DFT results

tetragonal (P42/nmc) ZrO2 with Y on 12.5% of the cation sites and compensating vacancies on 3.12% of the O sites, with the dopants filling adjacent cation planes in turn, normal to the polar phase's a axis, supercell of Zr₂₈Y₄O₆₂, σ_ij = 0 for all components by LDA => ε_∞ (mean) 5.37
oxygen vacancy (V_O) in amorphous gallium zinc oxide with Ga:Zn = 1:1, number of atoms: 162, sample index: 8, Fermi level: CBM, reference: ½O₂ by HISS (remark: a learned potential made the glass; not checked against measurements) => formation plus migration energy for long-range diffusion, from the lowest-energy site, charge state +2 6.14 eV